Calculated properties

WC gives Ba2AlTaO6 (space group Fm-3m, No. 225) (remark: doubtful) a directionally averaged hole effective mass (harmonic mean) of 1.213 m_0.
GGA-PBE predicts that LiSbHf2O6 (space group I-42m) has a directionally averaged hole effective mass (harmonic mean) of 1.434 m_0.
r2SCAN+rVV10 gives Al5NP2As2 (space group R3m, No. 160) a directionally averaged hole effective mass (harmonic mean) of 0.330 m_0.
GLLB-SC predicts that SnGe3Se4 (space group Pm, No. 6) (+1.5% biaxial strain in the (001) plane) has a directionally averaged hole effective mass (harmonic mean) of 0.527 m_0.